With ωB97M-V/SMD//B3LYP-D4 with no outer waters, we obtain for [Ni(HO2)(H2O2)(O2)(H2O)3](aq) (octahedral, quartet, ligand bound by 2 O and 1 OH, protonated at O ×2 and coordinated O; ligand, in any protonation state: peroxide) (remark: a ligand is largely a radical, so the oxidation state is only formal) a Ni partial atomic charge (IAO) of 1.35 e, a H2O2 ligand group charge from intrinsic atomic orbital analysis of -0.05 e, an O2 ligand group charge from intrinsic atomic orbital analysis of -0.77 e, a HO2 ligand group charge from intrinsic atomic orbital analysis of -0.69 e, an IAO group charge averaged over the water ligands of 0.05 e and a maximum hydrogen IAO charge of 0.437 e.